Calculated properties

Within SevenNet-l3i5 (machine-learned potential), monoclinic ordered CaLaAl0.5Ga0.5S4 (No. 6) is found to have a ΔE_f of -1.68 eV per atom. Within DFT-r2SCAN, the (11-20) surface of BeZn2SeTe2 (P3m1) (10.2 Å film) is found to have a surface energy σ of 0.33 J/m^2.